* ordered TiSi0.75Ge0.25 (space group C2/m): r²SCAN density of states N(E) averaged over approximately EF ± 0.4 eV 0.571 states/eV per atom
* In2Pd3Co3Sb2 (space group Pmm2): PET-OMat-S (machine-learned potential) bulk modulus K 109 GPa
* TaC2 (space group P6/mmm), in the TaB2 lattice: PBE density of states N(E) averaged over approximately EF ± 0.2 eV 0.482 states/eV per atom, average vF 7.916 10⁵ m/s, directionally averaged bare plasma frequency 9.951 eV, intraband plasma energy for polarisation parallel to the basal plane 10.24 eV, Drude plasma energy ħω_p along the c axis 9.350 eV, ⟨ρλ⟩ (orientational average) 4.435 10⁻¹⁶ Ω m²
* ordered Ga0.5Al0.5P0.5Sb0.5 (space group Pmm2): LDA formation enthalpy -0.3 eV atom⁻¹
* Sn3S2Se4, sheet: HSE06 (remark: doubtful) CBM depth below vacuum 5.2 eV
* GaIn2N2As (space group P3m1): LDA volume per atom 17 Å³/atom
* defect chalcopyrite CdGa2Se4 (space group I-4): MACE-MPA-0 (machine-learned potential) elastic tensor component C44 27.05 GPa, Hill-averaged Poisson ratio 0.265, longitudinal wave velocity of the polycrystalline aggregate 3.362 km s⁻¹, polycrystalline transverse sound velocity 1.901 km s⁻¹, θD^el 209.1 K
* PbBiSbTe4 (space group I-4m2): PBE+SOC (remark: doubtful: it includes the strain energy of another functional's geometry) formation enthalpy -0.1 eV atom⁻¹
* orthorhombic nickel germanide: PET-OMat-S (machine-learned potential) bulk modulus K 133 GPa
* HgSrPCl (space group Pmm2): PBE (remark: without LO-TO splitting) highest-frequency Γ mode without LO–TO splitting 340 cm^-1
* Zn2SSe (space group P3m1): PET-OMAD-S (machine-learned potential) softest optical mode frequency at q = 0 (negative if unstable) 60.75 cm^-1
* Li2GeMoO6 (space group R-3), at 4 GPa: PBEsol (remark: doubtful) electron band mass 1.49 mₑ